Simulation summary

Calculations on triclinic Mo$_2$KSbO$_8$ (space group P$\bar{1}$) with HSE06 yield a calculated band gap of 3.41 eV. Calculations on tetragonal Au$_4$SrAs$_2$ (space group P4$_2$/mnm) with HSE06 yield a calculated band gap of 0.00 eV. With HSE06, we obtain for RbEuMnO3 (space group Cmcm) a calculated band gap of 1.74 eV. With HSE06, we obtain for monoclinic Mo$_3$Bi$_{10}$O$_{24}$ (space group C2) a calculated band gap of 3.82 eV. Calculations on CsHgAuSe2 (space group Cmme) with HSE06 yield a calculated band gap of 2.04 eV. Calculations on AgCuScCl6 (space group C2/c) with r2SCAN+U yield a calculated band gap of 0.77 eV. Calculations on triclinic OsLi$_2$RbCl$_8$ (space group P$\bar{1}$) with r2SCAN+rVV10 yield a calculated band gap of 0.88 eV. With r2SCAN+U, we obtain for triclinic Fe$_8$Sr$_{12}$O$_{27}$ (space group P$\bar{1}$) a calculated band gap of 0.00 eV. Calculations on orthorhombic TmLiO$_2$ (space group Pnma) with HSE06 (remark: 4f levels left out) yield a calculated band gap of 6.44 eV. Calculations on cubic NbTiBaNaO$_6$ (space group F$\bar{4}$3m) with r2SCAN yield a calculated band gap of 2.08 eV. Calculations on ScCdAgCl₆ (space group P3̄1c, trigonal) with HSE06 yield a calculated band gap of 4.33 eV. Calculations on tetragonal ZnPt$_3$Ce$_2$Si$_4$ (space group P$\bar{4}$m2) with HSE06 yield a calculated band gap of 0.00 eV. Calculations on tetragonal MnNb$_3$Ta$_4$ (space group P4/mmm) with r2SCAN yield a calculated band gap of 0.00 eV. With HSE06, we obtain for hexagonal Sc$_2$NaS$_3$ (space group P6$_3$/mmc) a calculated band gap of 0.00 eV. Calculations on triclinic C$_8$H$_9$Cl$_2$NO$_4$ (space group P$\bar{1}$) with r2SCAN+rVV10 yield a calculated band gap of 1.53 eV. Calculations on KTlSnSe2 (space group C2/m) with HSE06 yield a calculated band gap of 1.37 eV.